DFT results

Task: estimate the WC result for a (100)-oriented surface of D023-ZrGa$_{3}$ (8.0 Å thick film).
Answer: electron work function 4.00 eV

Task: estimate the PBEsol result for ordered Cd$_{0.4}$Hg$_{0.6}$Se$_{0.2}$Te$_{0.8}$ (space group Imm2).
Answer: lowest zone-center optical phonon frequency (negative if imaginary) 17.52 cm-1

Q: What does PBEsol give for Al$_{10}$InGaN$_{12}$ (space group C2/m)?
A: The hole effective mass (harmonic mean over directions) is 0.748 mₑ, the Hill shear modulus is 194.7 GPa, the Hill Young's modulus E$_{H}$ is 463.7 GPa, the highest Gamma-point phonon wavenumber of the calculated cell is 783.8 cm-1 and the formation energy referenced to the C2/m phases of Al$_{5}$InN$_{6}$ and Al$_{5}$GaN$_{6}$ is 5.577 meV/atom.

Task: estimate the PBE result for MnSe (space group Fm-3m).
Answer: net spin moment 2.08 μB per atom

Q: What does r²SCAN give for corundum-type In2O3 (space group R-3c)?
A: The calculated band gap E$_{g}$ is 1.53 eV.
As measured, it has a band gap of 3.0 eV (corundum type, approximate).

Task: estimate the revTPSS result for a (0001)-oriented surface of corundum-type Ga$_{2}$O$_{3}$ (4.5 Å thick film).
Answer: calculated lowest direct band-gap energy E$_{dir}$ 2.430 eV
As measured, bulk Ga2O3 (corundum, R-3c) has a smallest direct gap of 5.32 eV.

Q: What does PBEsol give for a neutral Ni-site vacancy in NiSi (space group Pmmn) (silicon-rich, 32 atoms/cell)?
A: The defect formation enthalpy ΔH$_{f}$ is 0.82 eV.

Q: What does PBEsol give for a (001) film of RhCo (~8 Å slab cut parallel to {10-11} of the hexagonal parent structure, with Ru occupying the outermost Co sites)?
A: The average nearest-neighbour interatomic distance is 2.522 angstrom, the thickness d from the bottommost to the topmost atom is 6.308 angstrom and the nearest-neighbor distance between a substituted site and the rest of the film is 2.506 angstrom.

Task: estimate the HSE06 result for ordered Mg$_{0.75}$Zn$_{0.25}$O (space group C2/m).
Answer: calculated lowest direct band-gap energy E$_{dir}$ 5.565 eV

Task: estimate the PBE result for a (0001)-oriented surface of EuCd$_{2}$As$_{2}$ (space group P-3m1) (14.5 Å thick film).
Answer: average nearest-neighbour interatomic distance 2.794 angstrom, slab thickness d between the centres of the outermost atoms 12.13 angstrom and shortest interatomic contact 2.668 angstrom

Q: What does r²SCAN give for a Te substitutional on As (site 3 of 4) in ordered GaAs$_{0.8}$Sb$_{0.2}$ (space group Cm) (1 in every 12 substituted) (remark: doubtful: it includes the strain energy of another functional's geometry)?
A: The ΔE$_{sub}$ is 1.10 eV.

Q: What does PBE+D3(BJ) give for a sheet of GeS2 (space group P42/nmc) (3 layers)?
A: The average nearest-neighbour interatomic distance is 2.250 angstrom, the thickness d from the bottommost to the topmost atom is 13.69 angstrom and the mean interlayer d-spacing is 5.421 angstrom.

Task: estimate the r²SCAN result for CdZn$_{5}$S$_{3}$Se$_{3}$ (space group P3m1).
Answer: a-axis lattice constant 3.947 angstrom and c-axis lattice parameter 19.59 angstrom

Task: estimate the PET-OMAD-S (machine-learned potential) result for CsKAgInCl6 (space group F-43m).
Answer: V/N 27.5 Å³ per atom

Q: What does PBEsol give for CsRbPdCl$_{6}$ (space group F-43m)?
A: The V/N is 27.9 Å³ per atom.

Q: What does r2SCAN+D3(BJ) give for a sheet of SiS$_{2}$ (space group P4$_{2}$/nmc) (1 ML)?
A: The E$_{vac}$ − E$_{CBM}$ is 3.75 eV.

Q: What does PBEsol give for Ba$_{4}$Y$_{2}$ScInSe$_{10}$ (space group Cm)?
A: The CBM effective mass is 0.45 mₑ.

Task: estimate the PBEsol result for a Pb substitutional on Sb (site 2 of 2) in a sheet of GeSb$_{2}$Te$_{4}$ (dopant: Pb, 12.5%) (remark: doubtful).
Answer: electron work function 4.78 eV

Task: estimate the PET-OMat-S (machine-learned potential) result for a (10-10)-oriented surface of CdMn$_{3}$Te$_{4}$ (space group P-3m1) (3.7 Å thick film) (remark: not the ground state).
Answer: specific surface energy 0.35 J/m^2

Task: estimate the PBEsol result for TiCrH (space group Amm2) (remark: doubtful: it includes the strain energy of another functional's geometry).
Answer: E$_{form}$ -0.11 eV atom⁻¹

Q: What does HSE06@PBE give for MoO$_{2}$Br$_{2}$ (space group Cc)?
A: The calculated band gap E$_{g}$ is 2.31 eV.

Q: What does MACE-MPA-0 (machine-learned potential) give for a (010)-oriented surface of ordered Hf$_{0.5}$Zr$_{0.5}$O$_{2}$ (space group Pmmn) (3.6 Å thick film)?
A: The specific surface energy is 0.84 J/m^2.

Task: estimate the PBE result for the (11-20) surface of WC-type MoN (space group P-6m2) (5.7 Å film).
Answer: specific surface energy 1.82 J/m^2

Task: estimate the HSE06@PBE result for ordered Sn$_{0.4}$Ge$_{0.6}$S$_{0.4}$Te$_{0.6}$ (space group Cm).
Answer: calculated band gap E$_{g}$ 0.41 eV